Calculated properties

BSb, freestanding sheet / r2SCAN / VBM depth below vacuum 4.7 eV
Tl₂ClI, freestanding sheet, under an in-plane biaxial strain of +6% / PBE (remark: doubtful) / VBM depth below vacuum 5.6 eV
Bi2SbAsSe3Te3, sheet / r2SCAN+SOC (remark: doubtful) / VBM depth below vacuum 5.5 eV
NiClI, freestanding sheet, under an in-plane biaxial strain of +1% / LDA+U (remark: doubtful) / VBM depth below vacuum 6.3 eV
HfZrS₄, freestanding sheet / r2SCAN+rVV10 / VBM depth below vacuum 6.7 eV
WSSe, freestanding sheet, under an in-plane biaxial strain of +1.6% / PBEsol+SOC (remark: doubtful) / VBM depth below vacuum 5.0 eV
Ga₆TeSe₂S₃, freestanding sheet / HSE06@PBE (remark: doubtful) / VBM depth below vacuum 6.5 eV
AsSbSTe₂, freestanding sheet / HSE03 (remark: doubtful) / VBM depth below vacuum 6.0 eV
GeO, freestanding sheet / HSE06 / VBM depth below vacuum 6.2 eV
GaGe₂SbS₅, freestanding sheet / AM05 (remark: doubtful) / VBM depth below vacuum 5.1 eV
ZrTiSn₂S₈, freestanding sheet, under an in-plane biaxial strain of -3% / HSE06 / VBM depth below vacuum 6.8 eV
GeSe, freestanding sheet / rev-vdW-DF2 / VBM depth below vacuum 4.7 eV
Ge₅SiP₆, freestanding sheet, under an in-plane biaxial strain of +4.8% / PBEsol / VBM depth below vacuum 5.6 eV
Sn₂SO, freestanding sheet / SCAN (remark: doubtful) / VBM depth below vacuum 5.3 eV
ZrS₂, freestanding sheet / r2SCAN / VBM depth below vacuum 6.8 eV
WMoS₄, freestanding sheet, at the lattice parameters of WMoSe₄ / PBE / VBM depth below vacuum 5.6 eV
As, sheet / PBEsol / VBM depth below vacuum 4.1 eV
Zr₂SnPtS₈, freestanding sheet, at the lattice parameters of Zr₂SnPtSe₈ / PW91 / VBM depth below vacuum 6.5 eV
MnBi2Se4, sheet / LDA / VBM depth below vacuum 5.3 eV
As₂Te₃, freestanding sheet, under an in-plane biaxial strain of +0.8% / PBE0@PBE / VBM depth below vacuum 5.3 eV
GaTe, sheet, +2% uniaxial strain in its plane, at right angles to a shortest lattice vector / PBEsol / VBM depth below vacuum 5.1 eV
GeSb₂Te₄, freestanding sheet / rSCAN (remark: doubtful) / VBM depth below vacuum 4.8 eV
Sb₄Se₃Te₃, freestanding sheet, under an in-plane biaxial strain of -3% / PBEsol / VBM depth below vacuum 4.8 eV
ZnBiSbTe₄, freestanding sheet / PBEsol / VBM depth below vacuum 4.8 eV